Compound & Symmetry & System & Theory & Remark & Result & experiment \\
\hline
tetragonal BaAl2PtSi & I4mm, tetragonal & - & PET-OMAD-S (machine-learned potential) & - & formation energy -0.7 eV per atom & - \\
monoclinic silver diphosphide (AgP2) & P2_1/c, monoclinic & (100) biaxial strain, ε = +2% & DFT (r2SCAN) & without LO-TO splitting & highest zone-center phonon 462 cm⁻¹ & - \\
tetragonal rutile tin(IV) oxide & - & ε_[001] = -3%, uniaxial & DD-RSH-CAM & - & theoretical smallest direct gap 4.281 eV & unstrained SnO2 (rutile, P42/mnm): band gap 3.7 eV (0 K) \\
cubic TiRh7 & Fm-3m, cubic & (001) in-plane biaxial strain of +3%, no out-of-plane cell relaxation & GFN1-xTB (tight binding) & without LO-TO splitting & highest zone-center phonon 193 cm⁻¹ & - \\
Ca2Zn2Al & Immm & - & DFT (LDA) & - & density of states within about 0.2 eV of the Fermi level 0.489 states/eV per atom & - \\
LaRhNiGa2 & I-4m2 & - & DFT (PBEsol) & - & lowest optical phonon at the zone centre (negative if imaginary) 107.5 cm⁻¹; resistivity from phonons at 300 K (in the basal plane) 53.77 μΩ cm; resistivity from phonons at 300 K (along c) 19.18 μΩ cm; electron-phonon coupling constant λ 0.585; electrons' mean free path at 300 K 4.312 nm & - \\
Lu2BiSbO8 & C2 & - & r2SCAN+D3(BJ)-ATM & - & electron effective mass 0.39 electron masses & - \\
tetragonal RePt8 & I4/mmm, tetragonal & - & HSEsol & - & theoretical band gap 0.0 eV & - \\
LaPdSiN & P4/nmm & - & PET-OMat-S (machine-learned potential) & - & elastic constant C44 70.12 GPa; Poisson's ratio (Hill average) 0.316; longitudinal speed of sound in a polycrystal 5.314 km/s; transverse speed of sound in a polycrystal 2.756 km/s; elastic Debye temperature 357.9 K & - \\
tetragonal MgAg2SiTe4 & I-42m, tetragonal & - & DFT (r2SCAN) & - & lowest optical phonon at the zone centre (negative if imaginary) 34.38 cm⁻¹; mean lattice thermal conductivity at 300 K 1.278 W/(m K); lattice thermal conductivity across the c axis at 300 K 1.396 W/(m K); lattice thermal conductivity along the c axis at 300 K 1.040 W/(m K); mean lattice thermal conductivity at 300 K with a single isotope of each element 1.300 W/(m K) & - \\
monoclinic YNbS4 & C2/c, monoclinic & - & DFT (PBEsol) & doubtful: the gap is so narrow that the bands may be inverted & electron effective mass 0.34 electron masses & - \\
Ta2NbB4 & Immm & - & mBEEF & - & formation energy -0.7 eV per atom & - \\
tetragonal GaAl2P3 & I-4m2, tetragonal & under 1 GPa & GFN1-xTB (tight binding) & - & volume 21 Å³ per atom & - \\
Heusler TaCo2Ga & - & (001) biaxial strain, ε = -3.6% & v2-sregTM & - & magnetic moment 0.5 μB per atom & - \\
tetragonal Pt2AgZn & P4/mmm, tetragonal & - & DFT (r2SCAN) & - & resistivity from phonons at 300 K (in the basal plane) 3.296 μΩ cm; resistivity from phonons at 300 K (along c) 3.878 μΩ cm; electron-phonon coupling constant λ 0.181; electrons' mean free path at 300 K 29.51 nm & - \\
Cu9Sn2Rh & Immm & - & SG4 & - & density of states within about 0.4 eV of the Fermi level 0.436 states/eV per atom; energy of mixing from Cu3Sn and Cu3Rh in the I4/mmm structure -12.80 meV/atom & - \\